{"formula": "T′-phase lanthanum cuprate", "xc": "vdW-DF2", "DOS within ~0.4 eV of E_F [states/eV per atom]": 0.273}
{"formula": "La3Al4Si6", "sg": "#164", "case": "Ba_La defect (6-fold site), sublattice concentration 1/12", "xc": "r2SCAN+SOC", "DOS within ~0.4 eV of E_F [states/eV per atom]": 0.312}
{"formula": "Lu3Ni2PdPb3", "sg": "#189", "xc": "HSE06", "DOS within ~0.4 eV of E_F [states/eV per atom]": 0.351, "mixing energy relative to LuNiPb and LuPdPb in the P-62m structure [meV per atom]": 30.67}
{"formula": "ZrNbGa", "sg": "#139", "case": "Zn_Ga defect, sublattice concentration 1/10", "xc": "BEEF-vdW", "DOS within ~0.4 eV of E_F [states/eV per atom]": 0.823}